HISS gives O added to a Si dangling bond backed by two C and one N, near the interface between nitrided SiO2 and the (11-20) face of 4H-SiC (interface 2, depth 0.7 Å on the 4H-SiC side) (remark: one site in one model; shallow levels aren't counted; a lower structure may be missing) a stable charge state at the VBM of 4H-SiC of 0.00 e and a stable charge q for a Fermi energy at the 4H-SiC conduction-band edge of -1 e.